Calculated properties

RPA+ on HSE06's orbitals gives Ar_{i} diffusion in zinc-blende ZnSe (q = 0) (remark: this method missed its lab check) a migration barrier in all three dimensions of 0.59 eV.

r2SCAN with HSE06 band edges gives a fluorine substitutional on oxygen (FO) in orthorhombic LaScO3 in No. 62 (Wyck. 4c, x/a = 0.47, y/b = 0.25, z/c = 0.6) (remark: further charges may be stable) an ε(+/−) − Ev of 5.53 eV and an Ec − ε(+/−) of 0.32 eV.

r2SCAN+U gives a (11-1)-oriented surface of Fe2O(SO4)2 in No. 12 (outermost layer O (out of OS), subsurface O, S (out of OS) and O) a surface energy of 0.53 J m⁻².

hybrid DFT (HSE06) gives a fluorine substitutional on oxygen (FO) in BaZrO3 in No. 140 (4a (0, 0, 0.25)) (remark: further charges may be stable) an ε(+/0) − Ev of 4.70 eV and an Ec − ε(+/0) of 0.00 eV.

r2SCAN with HSE06 band edges gives interstitial O in SnGe3O8 in Immm an ε(+/0) − Ev of 1.00 eV, an Ec − ε(+/0) of 2.27 eV, an ε(0/2−) − Ev of 3.22 eV and an Ec − ε(0/2−) of 0.06 eV.

r2SCAN with HSE06 band edges predicts that a vacancy on the selenium sublattice (VSe) in Cu2BeSiSe4 in No. 121 (under the most favorable growth conditions for the defect) has a ΔHf (EF = E_VBM + Eg/2) of 2.03 eV.

hybrid DFT (HSE06) predicts that Ru_{i} diffusion in zinc-blende InP (q = 0, unpaired electrons: 2) has an energy barrier for three-dimensional migration of 0.49 eV.

r2SCAN+U gives a neutral vacancy on the oxygen sublattice (VO) in LaNiO2 in No. 123 (oxygen chemical potential at its upper limit) an E_f (unrelaxed) of 5.61 eV and a Δμ_tot of 0.0 μ_B.

DFT (r2SCAN) gives vacancy-mediated carbon diffusion on the nitrogen sublattice in β-Si3N4 (q = 0) (remark: In r2SCAN a form with the empty site further from the guest, or the host further rearranged, lies up to 0.4 eV below the lowest compact form; The program warned of excitonic_instability at the lowest form or on the highest hop, so an electronic state may not be the lowest; At the highest saddle the closed shell isn't the lowest electronic state) a migration energy along at least the [0 0 1] direction of 5.19 eV, an energy of the highest saddle point for an impurity jump of 5.19 eV and an upper bound to the energy barrier for migration in three dimensions of 5.44 eV.

r2SCAN with HSE06 band edges predicts that an interstitial lithium atom (Li_{i}) in IrF3 in No. 167 (remark: further charges may be stable) has a number of unpaired electrons (q = +1) of 0.00 and a number of unpaired electrons (q = 0) of 1.

r2SCAN with HSE06 band edges predicts that a fluorine substitutional on sulfur (FS) in TbHo3S6 in No. 11 (crystallographic site 2e, x/a = 0.81, y/b = 0.25, z/c = 0.25) (remark: 4f levels left out) has an ε(+/0) − Ev of 1.86 eV and an Ec − ε(+/0) of 0.04 eV.

DFT (r2SCAN) gives a random solid solution of ZnSi0.357Ge0.643As2 in No. 122 a cell volume per atom of 22.1 Å^3/atom.